Computed values

Ba4Pd5Rh3Cd4 (Cm, no. 8) was studied in r2SCAN meta-GGA, where its Pd–neighbour distance averaged over the 10 closest atoms equals 3.034 Å and its Rh–neighbour distance averaged over the 10 closest atoms equals 3.029 Å.
A (11-20)-oriented surface of CoPt2Ni (R-3m, no. 166) (8.0 Å slab) was studied in HSE06 hybrid DFT, where its calculated band gap equals 0.00 eV.
Cl_O (site 2 of 2) in trirutile Ta2VO6 (substitution level 1/24) was studied in HISS (remark: not the ground state; doubtful: the moment doesn't fit the electron count, so bands are partly filled on this k-mesh), where its calculated widest gap in the density of states around E_F equals 1.237 eV, its calculated occupied-unoccupied gap equals 0.000 eV, its total magnetization of the cell equals 12 μ_B and its highest spin magnetic moment among all atomic sites equals 2.360 μ_B.
Within r2SCAN meta-GGA, Na3Sn2F6Cl (R-3c, no. 167) is found to have a formation energy of -2.57 eV per atom.
Within HSE06+BSE, tetragonal strontium zirconium oxide (I4/mcm, no. 140) is found to have a binding energy E_b of the lowest-energy direct exciton of 0.557 eV and an index of refraction at 589 nm (excitons included) of 2.167.
A (1 1 0)-oriented surface of Al2CO (aluminum monoxycarbide) (I-42d, no. 122) (6.2 Å slab) was studied in GAM, where its conduction band minimum below the vacuum level equals 3.75 eV.
Within DFT (PBEsol), In2Al3As3Sb2 (I-4m2) is found to have a calculated band gap of 0.62 eV.
Within HSEsol, La2Fe2CoPtB4 (C222, no. 21) is found to have a mixing energy relative to LaFeCoB2 and LaFePtB2 in the I-4m2 structure of -12.66 meV/atom.
Within r2SCAN meta-GGA, v_Cu⁰ (site 1 of 3) in AuCu5 (Cmmm, no. 65) (36 atoms per supercell) is found to have a mean outward NN displacement Δr around the defect of -0.025 Å and a maximum change in position of a host atom of 0.106 Å.
The (010) surface of Cd2OS (Cm) (5.8 Å film) was studied in HISS, where its calculated min. direct gap equals 2.836 eV.
A (11-20)-oriented surface of KIrS2 (P-3m1, no. 164) (7.3 Å slab) was studied in HSE12+SOC, where its conduction band minimum below the vacuum level equals 2.38 eV.
Ba5As2 (C2/c, no. 15) was studied in DFT (PBEsol), where its cell volume per atom equals 40.0 Å³ per atom.
Within DFT (PBEsol), a (1 1 0)-oriented surface of MgHf2In3 (P4/mmm, no. 123) (6.6 Å slab) is found to have a vacuum work function of 4.04 eV.
IrRh5Al8 (P2/m, no. 10) was studied in r2SCAN meta-GGA, where its calculated band gap equals 0.00 eV.
Ge_Si⁰ (next to 4 Sn) in Sn5GeSi4 (Cm, no. 8) (30-atom cell, μ_i = μ_i(pure element)) was studied in PBEsol+D3(BJ) (remark: doubtful: it includes the strain energy of another functional's geometry), where its E_f equals -0.25 eV.
PdNiSn2 (P-3m1, no. 164) was studied in DFT-LDA, where its density of states N(E) averaged over approximately E_F ± 0.2 eV equals 0.512 states/eV per atom and its Fermi velocity averaged over the Fermi surface equals 7.227 10⁵ m/s.